Calculated properties

When SiH3_ad on the Si termination of tetragonal WSi2(112) already bearing F adatoms at an areal density of 16.9 nm⁻² (surface cell area 1.24 nm²) is calculated with RPBE//rev-vdW-DF2 (remark: the same calculation in rev-vdW-DF2 missed its lab check on clean surfaces; the surface itself rearranges; the layer rearranges into a higher form than its reference, and a lower one may exist; the layer has a lower arrangement that the search missed; may include a further rebuilding of the surface), the formation energy referenced to gas-phase SiH4 and H2 is 1.09 eV. When atomic Ni adsorbed on Ni-terminated δ-Ni2Si(100) (axes b < a < c) precovered with 5.7 CO per nm² (surface cell area 1.05 nm²) is calculated with RPBE//rev-vdW-DF2 (remark: the same calculation in rev-vdW-DF2 missed its lab check on clean surfaces), the ΔEf (reference: Ni(s)) is 0.02 eV and the change in E_ads with respect to the pristine surface (positive = less strongly bound) is 0.09 eV.